DFT results

Task: estimate the r2SCAN on r2SCAN+rVV10 geometries result for a surface O atom (bonded to 3 Hf, and to Mo of the adsorbate; 1.4 Å below the adsorbate-free surface's top heavy atom) beside intact adsorbed MoF6 on hydroxylated monoclinic ($\bar{1}$11) HfO$_{2}$ with surface densities of 2.3 × 10¹⁴ cm⁻² terminal OH, 2.3 × 10¹⁴ cm⁻² bridging OH and 2.3 × 10¹⁴ cm⁻² H$_{2}$O (at a coverage of 0.76/nm²) (remark: a bond of the surface opens).
Answer: ground-state q$_{Bader}$(O) -1.15 e and final-state Bader charge of O, including the core-hole charge -0.76 e

Task: estimate the r2SCAN on r2SCAN+rVV10 geometries result for an O atom (in a molecule with no bond to the surface; bonded to H and C; donating an H bond to O) of intact adsorbed 2,2,6,6-tetramethyl-3,5-heptanedione (enol) on β-Si$_{3}$N$_{4}$(0001) termination carrying 6.0 NH$_{2}$ + 6.0 NH per nm² (at a coverage of 0.67/nm²).
Answer: ground-state q$_{Bader}$(O) -1.24 e, final-state Bader charge of O, including the core-hole charge -0.73 e and adsorbate Bader electron gain in the core-hole state (overstates charge transfer) 0.06

Task: estimate the r2SCAN on r2SCAN+rVV10 geometries result for an O atom (bonded to H and C; donating an H bond to O) of intact adsorbed 2,2,6,6-tetramethyl-3,5-heptanedione (enol) on Ru(0001)-(2×2) with 0.25 ML of O in hcp sites (at a coverage of 0.57/nm²).
Answer: ground-state q$_{Bader}$(O) -1.23 e, final-state Bader charge of O, including the core-hole charge -0.77 e and adsorbate Bader electron gain in the core-hole state (overstates charge transfer) 0.60

Q: What does r2SCAN on r2SCAN+rVV10 geometries give for an O atom (bonded to C and Al, and to Ge of the surface) of intact adsorbed AlMe2(OiPr) on adsorbate-free Ge(100) with buckled Ge-Ge dimers in a p(2×2) arrangement (at a coverage of 0.78/nm²)?
A: The ground-state q$_{Bader}$(O) is -1.33 e, the final-state Bader charge of O, including the core-hole charge is -0.81 e and the adsorbate Bader electron gain in the core-hole state (overstates charge transfer) is 0.26.